DFT results

According to PBE0-D3(BJ)/SMD//B3LYP-D4, Si–O bond cleavage in Si(OH)$_{2}$F-OSiH$_{3}$ (a cluster model of SiO$_{2}$) by H$_{2}$SO$_{4}$ in aqueous solution (with 3 extra water molecules treated explicitly, 1 mol L⁻¹ preassembled etchant, via an associative pathway) (remark: this method missed its lab check) has a Gibbs energy of the reactant complex relative to the separated reactants (25 °C) of 18.2 kJ/mol, a Gibbs energy of the first transition state relative to the separated reactants (Si-O forms, 25 °C) of 47.7 kJ/mol, a Gibbs energy of the first intermediate relative to the separated reactants (adduct, 25 °C) of 43.4 kJ/mol, a Gibbs energy of the second transition state relative to the separated reactants (H transfer, 25 °C) of 68.0 kJ/mol, a Gibbs energy of the second intermediate relative to the separated reactants (adduct, 25 °C) of 68.7 kJ/mol and a Gibbs energy of the third transition state relative to the separated reactants (Si-O breaks, 25 °C) of 71.0 kJ/mol. At the PBE0-D3(BJ)/SMD//B3LYP-D4 level, the breaking of the Y-O bond in a cluster model of Y$_{2}$O$_{3}$, YCl$_{2}$(H$_{2}$O)-OY(OH)$_{2}$(H$_{2}$O), on reaction with F⁻ in the aqueous phase (3 additional explicit water molecules, 1 M etchant, pathway in which the metal first binds the incoming group) (remark: this method missed its lab check; includes the metal's uptake of water; the metal may hold too few waters; forms with a further bridge, which can be much lower, were left out) shows a Gibbs energy of the reactant complex relative to the separated reactants (25 °C) of -72.2 kJ/mol, a Gibbs energy of the first transition state relative to the separated reactants (Y-F forms, 25 °C) of -38.9 kJ/mol, a Gibbs energy of the intermediate relative to the separated reactants (with the bond whole and a new group other than water on the metal, 25 °C) of -83.9 kJ/mol, a Gibbs energy of the second transition state relative to the separated reactants (Y-O breaks, 25 °C) of -41.9 kJ/mol and a Gibbs energy of the product complex relative to the separated reactants (25 °C) of -49.2 kJ/mol. At the r²SCAN-D4/SMD//B3LYP-D4 level, the Ge-O hydrolysis step in acidic wet etching of GeO$_{2}$ (modeled by the Ge(OH)$_{2}$F-OGe(OH)$_{3}$ cluster) with aqueous H$_{3}$O⁺ (microsolvated by 3 extra waters, 1 mol/L etchant, associative route) (remark: this method missed its lab check; probably too high, as the hydronium must stay beside the bond) shows a Gibbs energy of the reactant complex relative to the separated reactants (25 °C) of 17.0 kJ/mol, a Gibbs energy of the first transition state relative to the separated reactants (Ge-O forms, 25 °C) of 35.2 kJ/mol, a Gibbs energy of the first intermediate relative to the separated reactants (adduct, 25 °C) of 15.6 kJ/mol, a Gibbs energy of the second transition state relative to the separated reactants (H transfer, 25 °C) of 23.5 kJ/mol, a Gibbs energy of the second intermediate relative to the separated reactants (adduct, 25 °C) of 24.2 kJ/mol and a Gibbs energy of the third intermediate relative to the separated reactants (adduct, 25 °C) of 24.1 kJ/mol. At the PBE0-D3(BJ)/SMD//B3LYP-D4 level, In–As oxidation by HO$_{2}$⁻(aq) in InAs modeled as the In(OH)$_{2}$(H$_{2}$O)-AsH$_{2}$ cluster (1 M etchant, +3 explicit H2O, multi-step oxidation) (remark: this method missed its lab check; includes the metal's uptake of water; the metal may hold too few waters) shows a Gibbs energy of the reactant complex relative to the separated reactants (25 °C) of -42.2 kJ/mol, a Gibbs energy of the first transition state relative to the separated reactants (As-O forms and O-O breaks, 25 °C) of 51.5 kJ/mol, a Gibbs energy of the intermediate relative to the separated reactants (with the bond whole and no new group other than water on the metal after the oxidant has split, 25 °C) of -270.6 kJ/mol, a Gibbs energy of the second transition state relative to the separated reactants (In-As breaks, 25 °C) of -259.0 kJ/mol and a Gibbs energy of the product complex relative to the separated reactants (25 °C) of -293.1 kJ/mol. According to PBE0-D3(BJ)/SMD//B3LYP-D4, Si–O bond cleavage in Si(OSiH$_{3}$)F$_{2}$-OSiH$_{3}$ (a cluster model of SiO$_{2}$) by OH⁻ in aqueous solution (microsolvated by 3 extra waters, 1 mol/L etchant, associative route) (remark: this method missed its lab check) has a Gibbs energy of the reactant complex relative to the separated reactants (25 °C) of 37.6 kJ/mol, a Gibbs energy of the first transition state relative to the separated reactants (Si-O forms and H transfer, 25 °C) of 41.4 kJ/mol, a Gibbs energy of the intermediate relative to the separated reactants (adduct, 25 °C) of -46.1 kJ/mol, a Gibbs energy of the second transition state relative to the separated reactants (Si-O breaks, 25 °C) of 15.6 kJ/mol and a Gibbs energy of the product complex relative to the separated reactants (25 °C) of -34.8 kJ/mol. According to ωB97M-V/SMD//B3LYP-D4, the breaking of the Ga-O bond in a cluster model of Ga$_{2}$O$_{3}$, Ga(OH)$_{2}$(H$_{2}$O)-OGa(OH)$_{2}$(H$_{2}$O), on reaction with F⁻ in the aqueous phase (3 additional explicit water molecules, 1 M etchant, pathway in which the metal first binds the incoming group) (remark: this method missed its lab check; includes the metal's uptake of water; the metal may hold too few waters; forms with a further bridge, which can be much lower, were left out) has a Gibbs energy of the reactant complex relative to the separated reactants (25 °C) of 0.7 kJ/mol, a Gibbs energy of the first transition state relative to the separated reactants (Ga-F forms, 25 °C) of 28.6 kJ/mol, a Gibbs energy of the intermediate relative to the separated reactants (with the bond whole and a new group other than water on the metal, 25 °C) of -14.8 kJ/mol, a Gibbs energy of the second transition state relative to the separated reactants (Ga-O breaks, 25 °C) of 9.8 kJ/mol and a Gibbs energy of the product complex relative to the separated reactants (25 °C) of -1.6 kJ/mol. At the LC-ωPBE-D3(BJ)/SMD//B3LYP-D4 level, cleavage by HF$_{2}$⁻ in water of the Si–N bond of a corner SiH-NH unit in the silicon nitride cage cluster Si$_{4}$(NH)$_{6}$ with its remaining corners capped by H (microsolvated by 3 extra waters, 1 mol/L etchant, associative route) (remark: this method missed its lab check) shows a Gibbs energy of the reactant complex relative to the separated reactants (25 °C) of 21.3 kJ/mol, a Gibbs energy of the first transition state relative to the separated reactants (Si-F forms, 25 °C) of 31.3 kJ/mol, a Gibbs energy of the intermediate relative to the separated reactants (adduct, 25 °C) of -23.0 kJ/mol and a Gibbs energy of the product complex relative to the separated reactants (25 °C) of -84.6 kJ/mol. According to ωB97M-V/SMD//B3LYP-D4, the wet-etch reaction in which HCl in water breaks the Si-Si bond of silicon modeled as a Si(SiH$_{3}$)(OH)$_{2}$-SiH$_{3}$ cluster (direct mechanism with no adduct intermediate, 3 additional explicit waters, preformed etchant complex at 1 mol/L) (remark: this method missed its lab check) has a Gibbs energy of the reactant complex relative to the separated reactants (25 °C) of 9.1 kJ/mol, a Gibbs energy of the transition state relative to the separated reactants (Si-Cl forms, Si-Si breaks and 3 H transfers, 25 °C) of 106.4 kJ/mol and a Gibbs energy of the product complex relative to the separated reactants (25 °C) of -78.8 kJ/mol. According to LC-ωPBE-D3(BJ)/SMD//B3LYP-D4, Si–Ge oxidation by HO$_{2}$⁻(aq) in SiGe modeled as the SiF$_{3}$-GeH$_{3}$ cluster (1 M etchant, +3 explicit H2O, multi-step oxidation) (remark: this method missed its lab check) has a Gibbs energy of the reactant complex relative to the separated reactants (25 °C) of 22.5 kJ/mol, a Gibbs energy of the intermediate relative to the separated reactants (adduct, 25 °C) of -48.3 kJ/mol, a Gibbs energy of the second transition state relative to the separated reactants (Ge-O forms, Si-Ge breaks, O-O breaks and H transfer, 25 °C) of 14.3 kJ/mol and a Gibbs energy of the product complex relative to the separated reactants (25 °C) of -523.4 kJ/mol. According to LC-ωPBE-D3(BJ)/SMD//B3LYP-D4, Ge–Si bond cleavage in Ge(GeH$_{3}$)$_{2}$(OH)-SiH$_{3}$ (a cluster model of SiGe) by HF$_{2}$⁻ in aqueous solution (with 3 extra water molecules treated explicitly, 1 mol L⁻¹ etchant, direct pathway involving no adduct) (remark: this method missed its lab check) has a Gibbs energy of the reactant complex relative to the separated reactants (25 °C) of 23.2 kJ/mol, a Gibbs energy of the first transition state relative to the separated reactants (Ge-F forms and Ge-Si breaks, 25 °C) of 161.4 kJ/mol, a Gibbs energy of the intermediate relative to the separated reactants (with the bond broken and a new group on the center, 25 °C) of 152.3 kJ/mol, a Gibbs energy of the second transition state relative to the separated reactants (H transfer, 25 °C) of 153.4 kJ/mol and a Gibbs energy of the product complex relative to the separated reactants (25 °C) of 8.9 kJ/mol. At the r²SCAN-D4/SMD//B3LYP-D4 level, the aqueous cleavage of the P-O bond of [P(O)(OH)2-OP(O)2(OH)]⁻ by water (in neat water with 3 additional explicit waters, direct route without adduct formation) (remark: this method missed its lab check) shows a Gibbs energy of the reactant complex relative to the separated reactants (25 °C) of -30.5 kJ/mol, a Gibbs energy of the transition state relative to the separated reactants (P-O forms and P-O breaks, 25 °C) of 84.2 kJ/mol and a Gibbs energy of the product complex relative to the separated reactants (25 °C) of -51.3 kJ/mol. At the ωB97M-V/SMD//B3LYP-D4 level, the aqueous cleavage of the Si-H bond of Si(SiH3)(PH2)(OH)-H (a cluster model of silicon with phosphorus) by HF2⁻ (3 further explicit waters, etchant at 1 mol/L, associative path) (remark: this method missed its lab check) shows a Gibbs energy of the reactant complex relative to the separated reactants (25 °C) of 23.7 kJ/mol, a Gibbs energy of the first transition state relative to the separated reactants (Si-F forms, 25 °C) of 54.1 kJ/mol, a Gibbs energy of the intermediate relative to the separated reactants (adduct, 25 °C) of 32.9 kJ/mol, a Gibbs energy of the second transition state relative to the separated reactants (Si-H breaks and H transfer, 25 °C) of 57.1 kJ/mol and a Gibbs energy of the product complex relative to the separated reactants (25 °C) of -83.1 kJ/mol. According to PBE0-D3(BJ)/SMD//B3LYP-D4, the aqueous oxidation of the Ge-Si bond of Ge(SiH3)(OH)2-SiH3 (a cluster model of SiGe) by H2O2 with NH3 (3 further explicit waters, etchant at 1 mol/L, its parts already together, multistep oxidation) (remark: this method missed its lab check) has a Gibbs energy of the reactant complex relative to the separated reactants (25 °C) of 14.8 kJ/mol, a Gibbs energy of the first transition state relative to the separated reactants (Si-O forms and H transfer, 25 °C) of 37.2 kJ/mol, a Gibbs energy of the first intermediate relative to the separated reactants (with the bond whole, 25 °C) of 26.8 kJ/mol, a Gibbs energy of the second transition state relative to the separated reactants (Ge-Si breaks, 25 °C) of 49.0 kJ/mol, a Gibbs energy of the second intermediate relative to the separated reactants (with the bond broken and nothing in its place, 25 °C) of 26.9 kJ/mol and a Gibbs energy of the third transition state relative to the separated reactants (Ge-O forms, Si-O forms and O-O breaks, 25 °C) of 70.8 kJ/mol. According to ωB97M-V/C-PCM//B3LYP-D4, the aqueous cleavage of the Si-O bond of Si(OSiH3)3-OSiH3 (a cluster model of SiO2) by water (3 further explicit waters, in pure water, associative path) (remark: this method missed its lab check) has a Gibbs energy of the reactant complex relative to the separated reactants (25 °C) of 32.1 kJ/mol, a Gibbs energy of the first intermediate relative to the separated reactants (adduct, 25 °C) of 66.2 kJ/mol, a Gibbs energy of the second intermediate relative to the separated reactants (adduct, 25 °C) of 97.5 kJ/mol and a Gibbs energy of the product complex relative to the separated reactants (25 °C) of 36.4 kJ/mol. At the ωB97M-V/C-PCM//B3LYP-D4 level, hydrolytic Si–Cl bond cleavage by aqueous acid (H$_{3}$O⁺) in the SiH(SiH$_{3}$)$_{2}$–Cl cluster model of halogen-etched Si (with 3 extra water molecules treated explicitly, 1 mol L⁻¹ etchant, direct pathway involving no adduct) (remark: this method missed its lab check; probably too high, as the hydronium must stay beside the bond) shows a Gibbs energy of the reactant complex relative to the separated reactants (25 °C) of 43.8 kJ/mol, a Gibbs energy of the transition state relative to the separated reactants (Si-O forms and Si-Cl breaks, 25 °C) of 110.9 kJ/mol and a Gibbs energy of the product complex relative to the separated reactants (25 °C) of 81.2 kJ/mol. At the LC-ωPBE-D3(BJ)/SMD//B3LYP-D4 level, the aqueous oxidation of the Ge-H bond of GeH(GeH3)2-H (a cluster model of germanium) by H2O2 with HCl (+3 explicit H2O, [preassociated etchant] = 1 M, one-step oxidation) (remark: this method missed its lab check) shows a Gibbs energy of the reactant complex relative to the separated reactants (25 °C) of 26.2 kJ/mol, a Gibbs energy of the transition state relative to the separated reactants (Ge-O forms, H-O forms, Ge-H breaks and O-O breaks, 25 °C) of 145.3 kJ/mol and a Gibbs energy of the product complex relative to the separated reactants (25 °C) of -360.7 kJ/mol. According to PBE0-D3(BJ)/SMD//B3LYP-D4, the aqueous cleavage of the Si-H bond of SiH(SiH3)2-H (a cluster model of silicon) by HF with H3O⁺ (direct mechanism with no adduct intermediate, 3 additional explicit waters, preformed etchant complex at 1 mol/L) (remark: this method missed its lab check) has a Gibbs energy of the reactant complex relative to the separated reactants (25 °C) of 29.7 kJ/mol, a Gibbs energy of the transition state relative to the separated reactants (Si-F forms, Si-H breaks and 3 H transfers, 25 °C) of 99.1 kJ/mol and a Gibbs energy of the product complex relative to the separated reactants (25 °C) of -16.3 kJ/mol. According to PBE0-D3(BJ)/SMD//B3LYP-D4, the aqueous cleavage of the Sn-O bond of Sn(OH)3-OIn(OH)2(H2O) (a cluster model of an oxide of In, Ga, Zn or Sn, such as IGZO or ITO) by HF2⁻ (3 further explicit waters, etchant at 1 mol/L, a path on which the metal first binds the new group) (remark: this method missed its lab check; includes the metal's uptake of water; the metal may hold too few waters; forms with a further bridge, which can be much lower, were left out) has a Gibbs energy of the reactant complex relative to the separated reactants (25 °C) of -59.1 kJ/mol, a Gibbs energy of the first transition state relative to the separated reactants (Sn-F forms and H transfer, 25 °C) of -47.6 kJ/mol, a Gibbs energy of the first intermediate relative to the separated reactants (with the bond whole and a new group other than water on the metal, 25 °C) of -93.8 kJ/mol, a Gibbs energy of the second transition state relative to the separated reactants (Sn-F forms, 25 °C) of -53.9 kJ/mol, a Gibbs energy of the second intermediate relative to the separated reactants (with the bond whole and a new group other than water on the metal, 25 °C) of -112.7 kJ/mol and a Gibbs energy of the third transition state relative to the separated reactants (Sn-O breaks, 25 °C) of -60.2 kJ/mol. At the r²SCAN-D4/SMD//B3LYP-D4 level, the aqueous cleavage of the B-O bond of BF2-OSi(OH)3 (a cluster model of borosilicate glass) by water (3 further explicit waters, in pure water, associative path) (remark: this method missed its lab check) shows a Gibbs energy of the reactant complex relative to the separated reactants (25 °C) of 1.9 kJ/mol, a Gibbs energy of the first intermediate relative to the separated reactants (adduct, 25 °C) of -43.1 kJ/mol, a Gibbs energy of the second transition state relative to the separated reactants (3 H transfers, 25 °C) of -24.3 kJ/mol, a Gibbs energy of the second intermediate relative to the separated reactants (adduct, 25 °C) of -21.8 kJ/mol, a Gibbs energy of the third transition state relative to the separated reactants (B-O breaks, 25 °C) of 2.4 kJ/mol and a Gibbs energy of the product complex relative to the separated reactants (25 °C) of -29.1 kJ/mol. According to r²SCAN-D4/SMD//B3LYP-D4, the aqueous cleavage of the Y-O bond of Y(OH)F(H2O)-OY(OH)2(H2O) (a cluster model of Y2O3) by HF with H3O⁺ (3 further explicit waters, etchant at 1 mol/L, its parts already together, a path on which the metal first binds the new group) (remark: this method missed its lab check; includes the metal's uptake of water; the metal may hold too few waters; forms with a further bridge, which can be much lower, were left out) has a Gibbs energy of the reactant complex relative to the separated reactants (25 °C) of -169.5 kJ/mol, a Gibbs energy of the first transition state relative to the separated reactants (Y-F forms, 25 °C) of -164.9 kJ/mol, a Gibbs energy of the intermediate relative to the separated reactants (with the bond whole and a new group other than water on the metal, 25 °C) of -216.4 kJ/mol and a Gibbs energy of the product complex relative to the separated reactants (25 °C) of -172.9 kJ/mol. According to r²SCAN-D4/SMD//B3LYP-D4, the aqueous cleavage of the Ga-N bond of Ga(OH)2(H2O)-NHGa(OH)2(H2O) (a cluster model of GaN) by acid hydrolysis with H3O⁺ (3 further explicit waters, etchant at 1 mol/L, hydrolysis) (remark: this method missed its lab check; includes the metal's uptake of water; the metal may hold too few waters; forms with a further bridge, which can be much lower, were left out) has a Gibbs energy of the reactant complex relative to the separated reactants (25 °C) of -31.2 kJ/mol, a Gibbs energy of the transition state relative to the separated reactants (Ga-N breaks, 25 °C) of 33.1 kJ/mol and a Gibbs energy of the product complex relative to the separated reactants (25 °C) of -53.4 kJ/mol. According to DLPNO-CCSD(T)/CBS//B3LYP-D4 plus ωB97M-V/SMD solvation, the aqueous-phase reaction of HF$_{2}$⁻ with SiH(OH)$_{2}$-SiH$_{3}$ (Si cluster model) that breaks the Si-Si bond (microsolvated by 3 extra waters, 1 mol/L etchant, associative route) (remark: this method missed its lab check) has a Gibbs energy of the reactant complex relative to the separated reactants (25 °C) of 13.0 kJ/mol, a Gibbs energy of the first transition state relative to the separated reactants (Si-F forms, 25 °C) of 55.7 kJ/mol, a Gibbs energy of the first intermediate relative to the separated reactants (adduct, 25 °C) of 31.8 kJ/mol, a Gibbs energy of the second transition state relative to the separated reactants (Si-Si breaks, 25 °C) of 58.4 kJ/mol, a Gibbs energy of the second intermediate relative to the separated reactants (with the bond broken and a new group on the center, 25 °C) of 36.0 kJ/mol and a Gibbs energy of the third transition state relative to the separated reactants (H transfer, 25 °C) of 41.2 kJ/mol. According to LC-ωPBE-D3(BJ)/SMD//B3LYP-D4, Si–O bond cleavage in Si(OSiH$_{3}$)$_{2}$(OH)-OH (a cluster model of SiO$_{2}$) by H$_{3}$PO$_{4}$ in aqueous solution (microsolvated by 3 extra waters, 1 mol/L etchant, associative route) (remark: this method missed its lab check) has a Gibbs energy of the reactant complex relative to the separated reactants (25 °C) of 15.9 kJ/mol, a Gibbs energy of the first transition state relative to the separated reactants (Si-O forms, 25 °C) of 52.8 kJ/mol, a Gibbs energy of the first intermediate relative to the separated reactants (adduct, 25 °C) of 43.1 kJ/mol, a Gibbs energy of the second intermediate relative to the separated reactants (adduct, 25 °C) of 57.3 kJ/mol, a Gibbs energy of the third transition state relative to the separated reactants (Si-O breaks, 25 °C) of 61.7 kJ/mol and a Gibbs energy of the product complex relative to the separated reactants (25 °C) of 21.0 kJ/mol. According to LC-ωPBE-D3(BJ)/SMD//B3LYP-D4, Ga–As bond cleavage in GaCl$_{2}$(H$_{2}$O)-AsH$_{2}$ (a cluster model of GaAs) by HCl in aqueous solution (3 more waters included explicitly, 1 mol dm⁻³ etchant with its components already associated, metal first takes up the new ligand) (remark: this method missed its lab check; includes the metal's uptake of water; the metal may hold too few waters) has a Gibbs energy of the reactant complex relative to the separated reactants (25 °C) of 2.5 kJ/mol, a Gibbs energy of the first transition state relative to the separated reactants (Ga-Cl forms, 25 °C) of 46.4 kJ/mol, a Gibbs energy of the first intermediate relative to the separated reactants (with the bond whole and a new group other than water on the metal, 25 °C) of -22.3 kJ/mol, a Gibbs energy of the second transition state relative to the separated reactants (H transfer, 25 °C) of 16.0 kJ/mol, a Gibbs energy of the second intermediate relative to the separated reactants (with the bond whole and a new group other than water on the metal, 25 °C) of -19.0 kJ/mol and a Gibbs energy of the product complex relative to the separated reactants (25 °C) of -31.7 kJ/mol. At the LC-ωPBE-D3(BJ)/SMD//B3LYP-D4 level, the aqueous cleavage of the Si-O bond of Si(OH)3-OAl(OH)2(H2O) (a cluster model of a silicate of Al) by HF (3 further explicit waters, etchant at 1 mol/L, associative path) (remark: this method missed its lab check; includes the metal's uptake of water; the metal may hold too few waters; forms with a further bridge, which can be much lower, were left out) shows a Gibbs energy of the reactant complex relative to the separated reactants (25 °C) of -18.2 kJ/mol, a Gibbs energy of the first transition state relative to the separated reactants (Si-F forms and 2 H transfers, 25 °C) of 43.6 kJ/mol, a Gibbs energy of the first intermediate relative to the separated reactants (adduct, 25 °C) of 34.9 kJ/mol, a Gibbs energy of the second intermediate relative to the separated reactants (adduct, 25 °C) of 15.5 kJ/mol, a Gibbs energy of the third transition state relative to the separated reactants (H transfer, 25 °C) of 27.7 kJ/mol and a Gibbs energy of the third intermediate relative to the separated reactants (adduct, 25 °C) of 24.3 kJ/mol. At the PBE0-D3(BJ)/SMD//B3LYP-D4 level, Ge–O bond cleavage in GeCl$_{2}$(OH)-OGeH$_{3}$ (a cluster model of GeO$_{2}$) by OH⁻ in aqueous solution (microsolvated by 3 extra waters, 1 mol/L etchant, associative route) (remark: this method missed its lab check) shows a Gibbs energy of the reactant complex relative to the separated reactants (25 °C) of -23.1 kJ/mol, a Gibbs energy of the first transition state relative to the separated reactants (Ge-O forms and 2 H transfers, 25 °C) of 15.7 kJ/mol, a Gibbs energy of the first intermediate relative to the separated reactants (adduct, 25 °C) of -54.8 kJ/mol, a Gibbs energy of the second transition state relative to the separated reactants (Ge-O forms, 25 °C) of -15.7 kJ/mol, a Gibbs energy of the second intermediate relative to the separated reactants (adduct, 25 °C) of -21.6 kJ/mol and a Gibbs energy of the third transition state relative to the separated reactants (3 H transfers, 25 °C) of 0.5 kJ/mol. At the r²SCAN-D4/SMD//B3LYP-D4 level, neutral Si–O bond hydrolysis in Si(OSiH$_{3}$)$_{2}$F–OSiH$_{3}$ (SiO$_{2}$ cluster model) in water (microsolvated by 3 additional waters, in pure water, associative channel) (remark: this method missed its lab check) shows a Gibbs energy of the reactant complex relative to the separated reactants (25 °C) of 19.5 kJ/mol, a Gibbs energy of the first transition state relative to the separated reactants (Si-O forms, 25 °C) of 45.9 kJ/mol, a Gibbs energy of the first intermediate relative to the separated reactants (adduct, 25 °C) of 34.5 kJ/mol, a Gibbs energy of the second transition state relative to the separated reactants (2 H transfers, 25 °C) of 49.1 kJ/mol, a Gibbs energy of the second intermediate relative to the separated reactants (adduct, 25 °C) of 50.0 kJ/mol and a Gibbs energy of the third intermediate relative to the separated reactants (adduct, 25 °C) of 48.1 kJ/mol. According to PBE0-D3(BJ)/SMD//B3LYP-D4, Si–Cl bond cleavage in SiCl$_{2}$(OH)-Cl by F⁻ in aqueous solution (microsolvated by 3 extra waters, 1 mol/L etchant, associative route) (remark: this method missed its lab check) has a Gibbs energy of the reactant complex relative to the separated reactants (25 °C) of 1.5 kJ/mol, a Gibbs energy of the first transition state relative to the separated reactants (Si-F forms, 25 °C) of 39.5 kJ/mol, a Gibbs energy of the intermediate relative to the separated reactants (adduct, 25 °C) of -28.8 kJ/mol, a Gibbs energy of the second transition state relative to the separated reactants (Si-Cl breaks, 25 °C) of -26.6 kJ/mol and a Gibbs energy of the product complex relative to the separated reactants (25 °C) of -58.7 kJ/mol. At the r²SCAN-D4/SMD//B3LYP-D4 level, HF-induced splitting of Si(NH$_{2}$)$_{3}$-NHBH$_{2}$ (SiBN model cluster) at its Si–N bond with H$_{3}$O⁺ as co-reactant under aqueous conditions (with 3 extra water molecules treated explicitly, 1 mol L⁻¹ preassembled etchant, via an associative pathway) (remark: this method missed its lab check) shows a Gibbs energy of the reactant complex relative to the separated reactants (25 °C) of -29.9 kJ/mol, a Gibbs energy of the first transition state relative to the separated reactants (Si-O forms, 25 °C) of -20.7 kJ/mol, a Gibbs energy of the first intermediate relative to the separated reactants (adduct, 25 °C) of -48.5 kJ/mol, a Gibbs energy of the second intermediate relative to the separated reactants (adduct, 25 °C) of -98.7 kJ/mol, a Gibbs energy of the third transition state relative to the separated reactants (2 H transfers, 25 °C) of -84.2 kJ/mol and a Gibbs energy of the third intermediate relative to the separated reactants (adduct, 25 °C) of -95.2 kJ/mol. At the r²SCAN-D4/SMD//B3LYP-D4 level, the aqueous cleavage of the Si-H bond of Si(SiH3)3-H (a cluster model of silicon) by water (helped by F⁻) (microsolvated by 3 extra waters, 1 mol/L etchant, associative route) (remark: this method missed its lab check) shows a Gibbs energy of the reactant complex relative to the separated reactants (25 °C) of 27.9 kJ/mol, a Gibbs energy of the first transition state relative to the separated reactants (Si-O forms and 2 H transfers, 25 °C) of 101.4 kJ/mol, a Gibbs energy of the intermediate relative to the separated reactants (adduct, 25 °C) of 97.7 kJ/mol, a Gibbs energy of the second transition state relative to the separated reactants (Si-H breaks and H transfer, 25 °C) of 132.9 kJ/mol and a Gibbs energy of the product complex relative to the separated reactants (25 °C) of -22.7 kJ/mol. At the r²SCAN-D4/SMD//B3LYP-D4 level, In–N bond cleavage in In(OH)$_{2}$(H$_{2}$O)-NHIn(OH)$_{2}$(H$_{2}$O) (a cluster model of InN) by H$_{3}$PO$_{4}$ in aqueous solution (3 additional explicit water molecules, 1 M etchant, pathway in which the metal first binds the incoming group) (remark: this method missed its lab check; includes the metal's uptake of water; the metal may hold too few waters; forms with a further bridge, which can be much lower, were left out) shows a Gibbs energy of the reactant complex relative to the separated reactants (25 °C) of -91.0 kJ/mol, a Gibbs energy of the first transition state relative to the separated reactants (In-O forms, 25 °C) of -54.9 kJ/mol, a Gibbs energy of the first intermediate relative to the separated reactants (with the bond whole and a new group other than water on the metal, 25 °C) of -103.7 kJ/mol, a Gibbs energy of the second transition state relative to the separated reactants (In-O forms, 25 °C) of -74.3 kJ/mol, a Gibbs energy of the second intermediate relative to the separated reactants (with the bond whole and a new group other than water on the metal, 25 °C) of -94.1 kJ/mol and a Gibbs energy of the third transition state relative to the separated reactants (In-N breaks and H transfer, 25 °C) of -28.4 kJ/mol. According to r²SCAN-D4/SMD//B3LYP-D4, the Si–Ge bond-breaking step for Si(OSiH$_{3}$)(GeH$_{3}$)$_{2}$-GeH$_{3}$ + OH⁻ in aqueous solution (cluster model of the SiGe underlying the native oxide) (microsolvated by 3 extra waters, 1 mol/L etchant, associative route) (remark: this method missed its lab check) has a Gibbs energy of the reactant complex relative to the separated reactants (25 °C) of 34.0 kJ/mol, a Gibbs energy of the first intermediate relative to the separated reactants (adduct, 25 °C) of 4.9 kJ/mol, a Gibbs energy of the second transition state relative to the separated reactants (Si-Ge breaks, 25 °C) of 10.1 kJ/mol, a Gibbs energy of the second intermediate relative to the separated reactants (with the bond broken and a new group on the center, 25 °C) of -11.1 kJ/mol, a Gibbs energy of the third transition state relative to the separated reactants (H transfer, 25 °C) of -13.6 kJ/mol and a Gibbs energy of the product complex relative to the separated reactants (25 °C) of -89.3 kJ/mol.